orthorhombic CoFe3B2 in #42
functional: r2SCAN
net magnetic moment μ: 1.38 Bohr magnetons per atom

β-FeB
functional: PBEsol
net magnetic moment μ: 0.56 Bohr magnetons per atom
expt.: saturation moment per atom = 0.56 μB (extrapolated to 0 K)

MnP in Pnma, (100) surface, 7.7 Å film
functional: RPBE
net magnetic moment μ: 0.93 Bohr magnetons per atom

cubic SnCoRu2 in #225, (110) face, 8.8 Å film
functional: PBE
net magnetic moment μ: 0.78 Bohr magnetons per atom

hexagonal CoRh in #194
functional: vdW-DF2
net magnetic moment μ: 1.16 Bohr magnetons per atom

CrPdSb2, (10-10)-oriented slab, about 7 Å thick, with P for the outermost Sb
functional: PBEsol
net magnetic moment μ: 0.64 Bohr magnetons per atom

cubic CoS2 in #205, (001) face, 5.4 Å film
functional: PBE
net magnetic moment μ: 0.33 Bohr magnetons per atom

PtNi, (100)-oriented slab, about 9 Å thick ({111} on the underlying cubic axes), with Cu for the outermost Pt
functional: PBE
net magnetic moment μ: 0.41 Bohr magnetons per atom

Zn2MgO3, (010)-oriented slab, about 15 Å thick ({110} on the underlying cubic axes), with Cu for the outermost Zn
functional: r2SCAN
net magnetic moment μ: 0.11 Bohr magnetons per atom

monoclinic NiCoMn2P2 in #11
functional: r2SCAN
net magnetic moment μ: 0.95 Bohr magnetons per atom

Fe3Co in Pmma, (100) surface, 5.9 Å film
functional: PBEsol
net magnetic moment μ: 2.41 Bohr magnetons per atom

L12 Pd3Fe in Pm-3m
functional: PBEsol
net magnetic moment μ: 1.08 Bohr magnetons per atom
expt.: saturation moment per atom = 1.09 μB (Cu3Au type, 0 K, ordered state)

Co5NiCu2 in P2/m
functional: PBEsol
net magnetic moment μ: 1.10 Bohr magnetons per atom

orthorhombic Co2Fe2Mn in #44, (010) face, 3.5 Å film
functional: LDA
net magnetic moment μ: 2.44 Bohr magnetons per atom

hexagonal Co3Mn3AsP2 in #189
functional: revTPSS
net magnetic moment μ: 1.04 Bohr magnetons per atom

RhCoPt2 in C2/m
functional: PBEsol
net magnetic moment μ: 0.74 Bohr magnetons per atom